Compound & Symmetry & Method & Result & experimental value \\
\hline
N31TaTi29 & P3m1 & DFT (r2SCAN) & ρ 5.73 g cm⁻³; decomposition energy (negative if stable) 38 meV per atom; E_coh 6.66 eV per atom; DOS at E_F 0.40 per eV per atom & - \\
In2Cr2Ti4N5 & P-3m1 & DFT (r2SCAN) & ρ 6.46 g cm⁻³; decomposition energy (negative if stable) 57 meV per atom; E_coh 5.46 eV per atom; DOS at E_F 0.37 per eV per atom & - \\
Hg(UO2)2(SeO4)3 & P-1 & r²SCAN+rVV10 & ρ 5.87 g cm⁻³; decomposition energy (negative if stable) 23 meV per atom; E_coh 4.61 eV per atom & - \\
GdBiV5O14(PO4) & P1 & DFT (r2SCAN) & ρ 3.98 g cm⁻³; decomposition energy (negative if stable) 67 meV per atom; E_coh 5.74 eV per atom & - \\
IrOSc3 & Cmcm & DFT (r2SCAN) & ρ 7.07 g cm⁻³; decomposition energy (negative if stable) 40 meV per atom; E_coh 6.19 eV per atom; DOS at E_F 0.68 per eV per atom & - \\
Cu2Ni3Y & P6/mmm & DFT (r2SCAN) & ρ 7.95 g cm⁻³; decomposition energy (negative if stable) 6 meV per atom; E_coh 4.56 eV per atom; DOS at E_F 0.65 per eV per atom & - \\
monoclinic O3Sm2 & - & r²SCANh & ρ 7.78 g cm⁻³ & density 7.43 g/cm³ (monoclinic) \\
Mn2Ru3Sn & P-3m1 & DFT (r2SCAN) & ρ 10.16 g cm⁻³; decomposition energy (negative if stable) 33 meV per atom; E_coh 4.92 eV per atom; DOS at E_F 0.70 per eV per atom & - \\